DFT results

* Zr2Co3Ga [P6_3/mmc]: r2SCAN largest atom-resolved magnetic moment 1.58 μ_B, spontaneous magnetization 0.00 T, abs((N_↑ − N_↓)/(N_↑ + N_↓)) at E_F 0.00 %, energy of the lowest non-ferromagnetic order relative to the ferromagnetic state -16 meV per magnetic atom